According to PBEsol+SOC, Co$_3$OsGa (Cm) has a density of electronic states g(E) within roughly 0.4 eV on either side of the Fermi level of 1.234 states/eV per atom, a largest local magnetic moment (spin contribution) of 0.284 Bohr magnetons, a maximum absolute local orbital moment of 0.018 Bohr magnetons and a mixing energy relative to Os$_4$Ga and Co$_4$Ga in the I4/m structure of 6.634 meV/atom.
At the EAM (force field) level, AgCu$_2$Al$_2$ (P4/mbm) shows an elastic stiffness coefficient c$_{44}$ of 31.96 GPa, a VRH Poisson's ratio of 0.401, a polycrystalline longitudinal sound velocity of 4.635 km/s, a polycrystalline shear wave velocity of 1.881 km/s and a Debye temperature from elastic constants of 254.1 K.
According to DFT (r2SCAN), LiBiO$_3$ (R3c) has a computed max. energy gap near E$_F$ of 1.083 eV and a computed energy separation between the highest filled and lowest empty states of 1.083 eV. Measurements on LiBiO3 (Pccn) find an optical gap of 1.7 eV (diffuse reflectance).
According to DFT-PBEsol, ScNiP (001) (Pnma) (film 10.5 angstroms in thickness) has a work function φ of 3.0 eV.